Calculated properties

orthorhombic Ge2NBr (Pmn21), two-dimensional (2D) nanosheet, 1L; optB88-vdW (remark: doubtful: it includes the strain energy of another functional's geometry); energy of formation: -0.3 eV per atom
orthorhombic Ta2NbSi6 (C222); revTPSS (remark: doubtful: it includes the strain energy of another functional's geometry); energy of formation: -0.7 eV per atom